[PET-MAD-S 1.6 (machine-learned potential)] LiNbO3-type ZnTiO₃ (R3c): volume = 10.3 Å³/atom
[r2SCAN+rVV10] Co₂NiAgAl₄ (Cmmm), neutral Ag-on-Al antisite defect (AgAl), 32-atom cell, from the pure elements: formation enthalpy = 1.56 eV
[DFT (r2SCAN)] La₅Ru₂Au (Fmmm), Co dopant on a Ru site (CoRu), 1 in 8: substitution energy = 1.01 eV
[DFT (r2SCAN)] Zr₆In₂N (Fm-3m), P dopant on a N site (PN), 1 in 4: density of states N(E) averaged over approximately EF ± 0.4 eV = 0.902 states/eV per atom
[HSEsol] AuCu₅ (Cmmm), neutral missing Au atom (VAu), 36-atom cell: density of states N(E) averaged over approximately EF ± 0.4 eV = 0.230 states/eV per atom
[DFT (r2SCAN)] HgZn₅Se₃Te₃ (Cm), Cl dopant on a Te site (ClTe) (site 2 of 3), 1 in 9 (remark: doubtful): substitution energy = 0.34 eV
[EAM (force field)] Zr₃Ti₂Pt (Cmmm) (remark: doubtful: it relaxed to a cell whose proportions differ from the given one's by over 8%): volume = 20.0 Å³/atom
[hybrid DFT (HSE06)] Ti₁₂Cu₃Ni (I4/mmm): calculated E_gap = 0.00 eV
[rev-vdW-DF2] TaNb₂WSe₈ (Pmm2), neutral W-on-Ta antisite defect (WTa), 48-atom cell: density of states N(E) averaged over approximately EF ± 0.4 eV = 0.556 states/eV per atom
[PBEsol+D3] Na₃Sr₃AsPSb (P-6) (remark: doubtful: it includes the strain energy of another functional's geometry): heat of formation = -0.97 eV atom⁻¹
[hybrid DFT (HSE06)] (1 0 0)-oriented CaFeIrP₂ surface (I-4m2), 5.8 Å film: density of states N(E) averaged over approximately EF ± 0.2 eV = 0.310 states/eV per atom
[DFT (PBEsol)] MgB₄ (Pnma), Br dopant on a B site (BrB) (5-fold site), 1 in 32 (remark: doubtful: a label or description may not fit the structure that was computed): average nearest-neighbor distance at the 5-coordinate dopant site = 2.425 Å
[DFT (r2SCAN)] HfPd₆In (P4/mmm), neutral Pd-on-Hf antisite defect (PdHf), 32-atom cell: density of states N(E) averaged over approximately EF ± 0.4 eV = 0.638 states/eV per atom
[r2SCAN+D3(BJ)] TiPt3S8 (P-3m1), Bi substituting for Pt (site 1 of 2), 1 in 12: calculated energy gap between occupied and unoccupied states = 0.000 eV
[DFT (r2SCAN)] (0 0 1)-oriented K₄InBr₅ surface (I4/m), 6.5 Å film: electron affinity (EA) = 1.00 eV
[hybrid DFT (HSE06)] Bi₂Ti₄O₁₁ (P-1), S dopant on an O site (SO) (site 5 of 6), 1 in 22: unit-cell edge length a = 14.85 Å, lattice constant b = 3.879 Å, length of lattice vector c = 10.26 Å, average nearest-neighbor distance at the 3-coordinate dopant site = 2.352 Å, change in average atomic volume = 5.337 %